Simulation summary

At the r2SCAN+rVV10 level, methoxo(methyl)bis(methylcyclopentadienyl)hafnium adsorbed on a full inhibitor layer of aniline (bound by aniline + OH* → C6H6N* + H2O; 4.2 per nm²) on non-crystalline HfO<sub>2</sub> with 6.7 surface OH groups per square nanometer (in-plane cell area 1.19 nm²) (remark: not checked against measurements; one patch of a glass that a learned potential made) shows an energy change on adsorption of the intact molecule (negative if bound) of -0.81 eV.

At the ωB97M-V//r2SCAN+rVV10 level, tricarbonyl(trimethylenemethane)ruthenium adsorbed on a full inhibitor layer of CF3COOH (bound by CF3COOH + OH* → C2O2F3* + H2O; 3.4 per nm²) on non-crystalline SiO<sub>2</sub> with 4.1 surface OH groups per square nanometer (in-plane cell area 1.45 nm²) (remark: not checked against measurements; one patch of a glass that a learned potential made; the slab has a lower form) shows an energy change on adsorption of the intact molecule (negative if bound) of -0.62 eV.

At the optB88-vdW//r2SCAN+rVV10 level, triethylaluminium adsorbed on a full inhibitor layer of aniline (bound by aniline → C6H6N* + ½ H2; 2.6 per nm²) on bare Mo(110) (1.54 nm² cell) (remark: not checked against measurements) shows an energy change on adsorption of the intact molecule (negative if bound) of -1.14 eV.

According to r2SCAN+rVV10, (2,4-dimethylpentadienyl)(ethylcyclopentadienyl)ruthenium adsorbed on non-crystalline TiO<sub>2</sub> with 4.1 surface OH groups per square nanometer (in-plane cell area 1.46 nm²) (remark: not checked against measurements; one patch of a glass that a learned potential made) has an energy change on adsorption of the intact molecule (negative if bound) of -1.42 eV.

At the r2SCAN+rVV10 level, methoxo(methyl)bis(methylcyclopentadienyl)hafnium adsorbed on a full inhibitor layer of bis(dimethylamino)dimethylsilane (bound by SiMe2(NMe2)2 → SiC4H12N* + C2H6N*; 1.3 per nm²) on clean (110) facet of W (in-plane cell area 1.48 nm²) (remark: not checked against measurements) shows an energy change on adsorption of the intact molecule (negative if bound) of -0.79 eV.

At the HSE06-D3(BJ)//r2SCAN+rVV10 level, butylamine adsorbed on amorphous Si<sub>3</sub>N<sub>4</sub> with surface densities of 4.3 NH<sub>2</sub> and 4.3 NH per nm² (in-plane cell area 1.16 nm²) (remark: not checked against measurements; one patch of a glass that a learned potential made; the slab has a lower form) shows an energy change on adsorption of the intact molecule (negative if bound) of -0.92 eV.

According to rev-vdW-DF2//r2SCAN+rVV10, MoCl5 adsorbed on a full inhibitor layer of ethanol (bound by EtOH → C2H5O* + ½ H2; 6.7 per nm²) on bare TiN(100) (1.78 nm² cell) (remark: not checked against measurements; the adsorbed precursor is ionized, so this holds only at about one per cell) has an energy change on adsorption of the intact molecule (negative if bound) of -1.23 eV.

At the r2SCAN+rVV10 level, bis(ethylbenzene)molybdenum adsorbed on a full inhibitor layer of aniline (bound by aniline + OH* → C6H6N* + H2O; 4.5 per nm²) on non-crystalline Al<sub>2</sub>O<sub>3</sub> with 7.2 surface OH groups per square nanometer (in-plane cell area 1.11 nm²) (remark: not checked against measurements; crowded by its periodic images; one patch of a glass that a learned potential made; the slab has a lower form) shows an energy change on adsorption of the intact molecule (negative if bound) of -0.76 eV.

According to RPBE//r2SCAN+rVV10, bis(dimethylamino)dimethylsilane adsorbed on bare TiSi<sub>2</sub>(001) in the C54 phase (in-plane cell area 1.57 nm²) (remark: not checked against measurements; the slab has a lower form) has an energy change on adsorption of the intact molecule (negative if bound) of 0.50 eV.

At the rev-vdW-DF2//r2SCAN+rVV10 level, H2 adsorbed on hydroxylated monoclinic ZrO2(-111), with 4.5 bridging OH per nm², carrying the product of O-H* + Ru(tmm)(CO)3 → O-Ru(CO)3(tmm·H)* (in-plane cell area 1.33 nm²) (remark: not checked against measurements) shows an energy change on adsorption of the intact molecule (negative if bound) of -0.13 eV.

At the rev-vdW-DF2//r2SCAN+rVV10 level, trichloro(propyl)silane adsorbed on clean (111) facet of Cu (in-plane cell area 0.88 nm²) (remark: this method missed its lab check on desorption) shows an energy change on adsorption of the intact molecule (negative if bound) of -0.57 eV.

At the RPBE//r2SCAN+rVV10 level, tetrakis(ethylmethylamido)hafnium adsorbed on clean (0001) facet of Ru (in-plane cell area 1.01 nm²) (remark: not checked against measurements; crowded by its periodic images) shows an energy change on adsorption of the intact molecule (negative if bound) of 0.88 eV.